Simulation summary

o-HfO2 (Pca21, orthorhombic), Al_Hf-Al_Hf complex; DFT-HSE06 (remark: the host may rearrange around Al_Hf–Al_Hf(0)); μ_spin(q = 0) 0 Bohr magnetons